Calculated properties

bare TiN(100) surface versus an amorphous SiO2 surface with 4.1 OH per nm², initial uptake of bis(cyclopentadienyl)dihydridomolybdenum after the inhibitor butanethiol (100 Pa; a full layer wherever it stays), at 10 Pa precursor by transition-state theory on r²SCAN+rVV10 (no better than guessing on published processes) (remark: this method missed its lab check on sticking probabilities; first steps on ideal surfaces, not a film's selectivity; one patch of a glass that a learned potential made; the limits are for a further step that takes 1 s or no time; the slab has a lower form; this approach missed its lab check on selectivity; uptake on SiO2 may be too high; uptake on TiN(100) is rough) → lower bound on log₁₀(r_TiN(100)/r_SiO2) at 150 °C -95.5, lower bound on log₁₀(r_TiN(100)/r_SiO2) at 250 °C -73.5, lower bound on log₁₀(r_TiN(100)/r_SiO2) at 350 °C -59.9, upper-bound log10 uptake-rate ratio TiN(100)/SiO2 at 150 °C -46.9, upper-bound log10 uptake-rate ratio TiN(100)/SiO2 at 250 °C -38.0, upper-bound log10 uptake-rate ratio TiN(100)/SiO2 at 350 °C -32.0